Computed values

r2SCAN meta-GGA predicts that a neutral Pd-site vacancy (site 1 of 7) in Pt2Pd13 [P-1] (supercell of 30 atoms) has an electronic density of states near the Fermi level (within about 0.4 eV) of 1.626 states/eV per atom.
r2SCAN meta-GGA gives Ba2MgGa3Al4 [P-4m2] an electronic density of states near the Fermi level (within about 0.4 eV) of 0.254 states/eV per atom.
r2SCAN meta-GGA predicts that neutral C in an interstitial position in Ti8Sn [I4/mmm] (supercell of 27 atoms) has an electronic density of states near the Fermi level (within about 0.4 eV) of 1.101 states/eV per atom.
rev-vdW-DF2 predicts that Rh2Sb [Pnma] has an electronic density of states near the Fermi level (within about 0.4 eV) of 0.687 states/eV per atom.
r²SCAN+SOC predicts that Cd substituting for Ga (4-fold site) in Sr2ZnGa3Al4 [P-4m2] (1/12 substitution) has an electronic density of states near the Fermi level (within about 0.4 eV) of 0.241 states/eV per atom.
DFT (PBEsol) gives C substituting for N (site 1 of 7) in Ta3Nb4N7 [Amm2] (7.14% C doping) an electronic density of states near the Fermi level (within about 0.4 eV) of 0.221 states/eV per atom.
HSE06 hybrid DFT predicts that a neutral Zr-on-Ta antisite defect in ZrTaIr2 [P4/mmm] (supercell of 32 atoms) has an electronic density of states near the Fermi level (within about 0.4 eV) of 0.540 states/eV per atom.
BEEF-vdW predicts that TiAuZnGa [Pmmm] has an electronic density of states near the Fermi level (within about 0.4 eV) of 0.622 states/eV per atom.
DFT-LDA predicts that L12 PdCu3 has an electronic density of states near the Fermi level (within about 0.4 eV) of 0.390 states/eV per atom.
DFT-LDA predicts that a neutral Rh-site vacancy (site 1 of 5) in Rh14CuAl [P4/mmm] (supercell of 32 atoms) has an electronic density of states near the Fermi level (within about 0.4 eV) of 1.304 states/eV per atom.
optB88-vdW gives neutral B in an interstitial position in MoIr6Rh [P-6m2] (supercell of 24 atoms) an electronic density of states near the Fermi level (within about 0.4 eV) of 0.989 states/eV per atom.
DFT (PBEsol) predicts that O substituting for N (next to 3 Hf and 3 Nb) in Hf2NbCr2N5 [R3m] (1/20 substitution) has an electronic density of states near the Fermi level (within about 0.4 eV) of 0.436 states/eV per atom, a spin polarization near the Fermi level of 18.56 %, a cell spin magnetic moment of 17.99 μ_B and a highest spin magnetic moment among all atomic sites of 2.179 μ_B.
vdW-DF2 gives a neutral Si-on-Cu antisite (next to 8 Cu and 2 Si) in CaCu11Si [P-1] (26-atom cell) an electronic density of states near the Fermi level (within about 0.4 eV) of 0.319 states/eV per atom.
r2SCAN meta-GGA gives N substituting for C (site 2 of 4) in Ta2TiC3 [Pmmm] (4.17% N doping) an electronic density of states near the Fermi level (within about 0.4 eV) of 0.301 states/eV per atom.
r2SCAN meta-GGA predicts that a neutral C-site vacancy (site 2 of 4) in SnSi6C4Ge3 [Cm] (supercell of 42 atoms) has an electronic density of states near the Fermi level (within about 0.4 eV) of 0.164 states/eV per atom.
r²SCAN+SOC gives a neutral C-site vacancy (next to 1 Nb and 5 Zr) in Zr3NbC4 [Cmmm] (supercell of 32 atoms) an electronic density of states near the Fermi level (within about 0.4 eV) of 0.230 states/eV per atom.
r²SCAN-L gives Ti2Mo2Se7Te [Pm] an electronic density of states near the Fermi level (within about 0.4 eV) of 0.609 states/eV per atom.
optB86b-vdW predicts that Mn2PtNi9 [Cmmm] has an electronic density of states near the Fermi level (within about 0.4 eV) of 1.353 states/eV per atom, a spin polarization near the Fermi level of -11.56 % and a highest spin magnetic moment among all atomic sites of 3.123 μ_B.
DFT (PBEsol) predicts that Hf2GeSb [P63/mmc] has an electronic density of states near the Fermi level (within about 0.4 eV) of 0.473 states/eV per atom.
DFT (PBEsol) predicts that Ti2As [Pnma] has an electronic density of states near the Fermi level (within about 0.4 eV) of 0.832 states/eV per atom.
r2SCAN meta-GGA predicts that Ti12NiAl3 [P4/mmm] has an electronic density of states near the Fermi level (within about 0.4 eV) of 1.171 states/eV per atom.
MS0 gives Ge substituting for Si in Hf2Cr3Si [P63/mmc] (16.7% Ge) an electronic density of states near the Fermi level (within about 0.4 eV) of 0.852 states/eV per atom.
vdW-DF3-opt2 predicts that Sc3Si2 [P4/mbm] has an electronic density of states near the Fermi level (within about 0.4 eV) of 0.927 states/eV per atom.
DFT (PBEsol) predicts that a neutral N self-interstitial in Sc2TiZnN [P4/mmm] (supercell of 30 atoms) has an electronic density of states near the Fermi level (within about 0.4 eV) of 0.531 states/eV per atom.